Computed values

Calculations on the Ca-Au-Ag compound Ca6AuAg in I4/mmm with PET-OMAD-S (machine-learned potential) yield a polycrystalline shear modulus in the Voigt-Reuss-Hill approximation of 13.98 GPa, a Young's modulus (Voigt–Reuss–Hill average) of 35.54 GPa, a single-crystal elastic constant C11 of 40.89 GPa, a single-crystal elastic constant C12 of 23.00 GPa, a single-crystal elastic constant C13 of 17.21 GPa and a single-crystal elastic constant C33 of 37.24 GPa. Calculations on LiSeAsS in Cm with AK13 yield a theoretical largest gap near EF of 0.531 eV and a theoretical energy gap between occupied and unoccupied states of 0.531 eV.